DFT results

When La migration along the Σ5 (210)[001] symmetric tilt grain boundary in fcc Rh is calculated with DFT (r2SCAN) (remark: this method missed its lab check; may depend on the cell's width), the activation energy in the easiest direction minus the bulk's is 0.66 eV and the activation energy in the easiest direction minus the bulk's, plus the segregation energy is -2.73 eV.